Calculated properties

| Compound | Space group | Case | Theory | Remark | Result |
|---|---|---|---|---|---|
| Li₄P₂S₆ | P3̄m1, No. 164 | - | r2SCAN | without LO-TO splitting | highest zone-center phonon 609 cm-1 |
| arsenopyrite-type RhSb₂ | - | temp. 300 K | r2SCAN | - | cubic forces at classical thermal displacements percent of harmonic 15; four phonon percent of heat carrying phonons scattering 5; tunnelling percent of conductivity 1 |
| strontium zirconium nitride (Sr₄ZrN₄) | P1̄, No. 2 | - | HSE06 + SOC | - | undoped conductivity over relaxation time (best conducting, 900 K) 0.00017 ×10¹⁸ per Ω m s; undoped conductivity over relaxation time (second, 900 K) 0.00014 ×10¹⁸ per Ω m s; undoped conductivity over relaxation time (third, 900 K) 0.00011 ×10¹⁸ per Ω m s |
| M-TbTaO₄ | - | - | r2SCAN | - | strongest infrared line 550 cm-1; strongest infrared line's intensity 1291 km/mol; total infrared intensity 5852 km/mol; highest polar longitudinal frequency 834 cm-1 |
| copper scandium zirconium selenide (CuScZrSe₄) | Imma, No. 74 | - | r2SCAN | - | rms displacement at 298 K (Zr, a) 0.094 Å; rms displacement at 298 K (Zr, b) 0.102 Å; rms displacement at 298 K (Zr, c) 0.094 Å; rms displacement at 298 K (Se, a) 0.092 Å; rms displacement at 298 K (Se, b) 0.093 Å; rms displacement at 298 K (Se, c) 0.090 Å |
| La₃NS₃ | Pnma, No. 62 | - | r2SCAN | - | percent change of axes for 1 percent of volume (a) 0.66; percent change of axes for 1 percent of volume (b) -0.02; percent change of axes for 1 percent of volume (c) 0.36 |
| MgHgS2 | Cm | - | r2SCAN | - | vibrational free energy (50 K) 35 meV/atom; vibrational free energy (100 K) 29 meV/atom; vibrational free energy (200 K) 8 meV/atom; vibrational free energy (298 K) -24 meV/atom; vibrational free energy (600 K) -162 meV/atom; vibrational free energy (1000 K) -404 meV/atom |
| MoMn2P12 | C2/c | - | r2SCAN | - | rms displacement along one axis at 298 K (Mo) 0.048 Å; rms displacement along one axis at 298 K (Mn) 0.048 Å; rms displacement along one axis at 298 K (P) 0.060 Å |
| K2VO(P2O7) | P4bm | - | r2SCAN+U and HSE06 | - | strongest infrared line 1040 cm-1; strongest infrared line's intensity 2590 km/mol; total infrared intensity 8456 km/mol; highest polar longitudinal frequency 1271 cm-1 |
| cesium gold fluoride (CsAuF₄) | Immm, No. 71 | n-type carriers | r2SCAN + SOC | - | highest power factor over relaxation time (300 K) 14 ×10¹⁰ W/(m K² s); highest power factor over relaxation time (600 K) 13 ×10¹⁰ W/(m K² s); highest power factor over relaxation time (900 K) 11 ×10¹⁰ W/(m K² s) |
| GaP₃O₉ | Cc, No. 9 | - | HSE06 | - | electronic permittivity 2.56; refractive index 1.60; birefringence 0.015; reflectance below the gap 0.053; electronic polarisability 12.7 Å³ per formula unit |
| defect chalcopyrite CdGa₂Se₄ | - | - | r2SCAN and r2SCAN+rVV10 | - | refractive indices for light polarised (across c) 2.572; refractive indices for light polarised (along c) 2.578 |